{"compound": "bare Ir(111)", "system": "band of the Ir-O stretch of O bonded to Ir and Mo (one mode per cell) at the reacting site after the step MoO2Cl* → MoO2* + Cl* (earlier: MoO2Cl2 dissociates at its bond to Cl), 1.0 nm² cell", "method": "r2SCAN+rVV10", "remark": "the product may have lower forms", "average length of the stretching bonds [Å]": 2.118, "longitudinal Cartesian force constant between the bonded atoms [eV/Å²]": 5.1}